First-principles data

At the r²SCAN level, diffusion of the pair of substitutional As and a vacancy on Si sites along the (103)[010] symmetric tilt grain boundary in C11b MoSi2 (remark: not checked against measurements) shows a barrier height for diffusive migration along [010] of 1.75 eV, a barrier height for diffusive migration along [-301] of 2.38 eV, a lowest-direction migration energy relative to bulk of 0.84 eV and a migration barrier in the easiest direction minus the bulk's, plus the segregation energy of -0.58 eV.
According to optB86b-vdW on r2SCAN geometries, vacancy-mediated migration of Cu in TaN (P-62m, no. 189) (occupying the Ta lattice site, associated with a missing Ta atom) (remark: not checked against measurements; activation energies built on it missed their lab check) has an energy barrier for migration parallel to [001] of 3.59 eV, an in-plane (001) migration barrier, upper bound of 4.03 eV, an upper bound on the barrier to 3D long-range migration, E_m of 4.35 eV and an energy of the highest solute–vacancy exchange transition state above the lowest-energy solute–vacancy pair of 0.54 eV.